Q: What does DFT (r2SCAN) give for orthorhombic Pd<sub>3</sub>Pt<sub>3</sub>Cu<sub>2</sub> [Immm]?
A: The mean distance from Pd to its 12 nearest neighbours is 2.739 Å.

Q: What does DFT (r2SCAN) give for monoclinic Ni<sub>5</sub>Pd<sub>3</sub>Ag<sub>2</sub> [C2]?
A: The mean distance from Pd to its 12 nearest neighbours is 2.651 Å and the mean distance from Ni to its 12 nearest neighbours is 2.669 Å.

Q: What does DFT (r2SCAN) give for orthorhombic Pd<sub>3</sub>Pt<sub>5</sub>Ag [Imm2]?
A: The mean distance from Pd to its 12 nearest neighbours is 2.787 Å.

Q: What does DFT (r2SCAN) give for orthorhombic ZrPdPt<sub>7</sub> [Fmm2]?
A: The mean distance from Pd to its 12 nearest neighbours is 2.806 Å.